Simulation summary

Task: estimate the ωB97M-V//PBE0-D3(BJ) result for the gas-phase reaction Cr(CO)5(PF3) → Cr(CO)5 + PF3 (remark: this method missed its lab check).
Answer: Gibbs energy change on reaction at 700 K and 1 bar 35 kJ/mol

Task: estimate the HSE06 hybrid DFT result for Au_Si-Fe_i in diamond cubic elemental silicon (charge 0, spin 3/2, about Cs symmetry, nucleus: Si with 4 Si at 2.34 to 2.41 Å and 1 Fe at 2.40 Å, 2.4 Å from the atom with the most spin, mean of 2 alike) (remark: the isotropic part lacks core polarization).
Answer: A_iso(²⁹Si) 3.13 MHz and axial spin-dipolar term b of the ²⁹Si A-tensor (A∥ = a_iso + 2b) 1.76 MHz

Task: estimate the r²SCAN on HSE06 geometries result for Hg_Hf in monoclinic hafnium(IV) oxide (P21/c, No. 14) (charge -3, spin 1/2, about C1 symmetry, nucleus: O with 2 Hf at 1.93 to 2.02 Å and 1 Hg at 2.31 Å, 2.31 Å from the atom with the most spin) (remark: this charge is never the stable one; in a test radical the isotropic part was over 25% off the all-electron value).
Answer: ¹⁷O isotropic hyperfine coupling constant -75.3 MHz and uniaxial hyperfine constant b of the oxygen-17 nucleus (A∥ = a + 2b) -6.40 MHz

Task: estimate the r2SCAN meta-GGA result for Cl_O-Sr_Zr in monoclinic zirconium(IV) oxide (O site (3 × Zr, 2.05–2.16 Å), q = +3).
Answer: Bader charge on a single O atom at 1.6 Å from the defect centre -0.98 e, Bader charge on a single O atom at 1.7 Å from the defect centre -0.97 e, Bader charge on a single Zr atom at 2.7 Å from the defect centre 2.59 e, mean Bader charge on 3 O atoms at 3.1 Å from the defect centre -1.33 e, Bader charge on a single O atom at 3.2 Å from the defect centre -1.35 e and mean Bader charge on 2 O atoms at 3.4 Å from the defect centre -1.35 e